1. potassium magnesium antimonide KMgSb (space group P4/nmm, No. 129): DFT-r2SCAN ε_inf 6.56, min. optical phonon freq. (Γ point) 80 cm-1, ω_max(Γ) with LO–TO splitting 272 cm-1, dielectric factor 1/ε∞ − 1/ε0 in the Fröhlich coupling 0.0618